When the (111) surface of Ta6O (P-1) is calculated with DFT (r2SCAN), the surface energy per unit area is 2.50 J m⁻².

We ran DFT (r2SCAN) on the (10-11) surface of MgTa3N4 (P-3m1) and found that its surface energy per unit area is 2.18 J m⁻².

When the (001) surface of Cu2HgTiSe4 (I-42m) is calculated with DFT (r2SCAN), the surface energy per unit area is 0.18 J m⁻².

We ran DFT (r2SCAN) on the (100) surface of Zr6N5 (I4/mmm) and found that its surface energy per unit area is 1.56 J m⁻².

When the (211) surface of Nb12Ge3Sb (Fm-3) is calculated with DFT (r2SCAN), the surface energy per unit area is 2.00 J m⁻².

We ran r²SCAN+rVV10 on the (11-23) surface of Te4I (R-3m) (remark: perhaps lowered by a distortion) and found that its surface energy per unit area is 0.20 J m⁻².

When the (100) surface of AgGaAlP5 (I-4) is calculated with DFT (r2SCAN), the surface energy per unit area is 1.16 J m⁻².

When the (0001) surface of ZrSnTe3 (R-3) is calculated with DFT (r2SCAN), the surface energy per unit area is 0.14 J m⁻².

We ran DFT (r2SCAN) on the (01-11) surface of TbAl2Ge2 (P-3m1) and found that its surface energy per unit area is 0.78 J m⁻².

When the (201) surface of BaLaAg2O4 (P4/mmm) is calculated with DFT (r2SCAN), the surface energy per unit area is 0.68 J m⁻².

We ran DFT (r2SCAN) on the (22-43) surface of Zr7NbMo (R3) and found that its surface energy per unit area is 1.82 J m⁻².

We ran r²SCAN+rVV10 on the (01-18) surface of BiSbTe3 (R3m) and found that its surface energy per unit area is 0.35 J m⁻².

We ran DFT (r2SCAN) on the (110) surface of YTa2O5N (P21) (remark: may be polar) and found that its surface energy per unit area is 1.32 J m⁻².

When the (001) surface of Ba2Sn (C2/m) is calculated with DFT (r2SCAN), the surface energy per unit area is 0.49 J m⁻².

When the (0001) surface of Sr2IrIn2As3 (P-6m2) is calculated with DFT (r2SCAN), the surface energy per unit area is 0.87 J m⁻².

When the (10-13) surface of ordered Na0.5Li0.5Te3 (P3m1) is calculated with r²SCAN+rVV10, the surface energy per unit area is 0.34 J m⁻².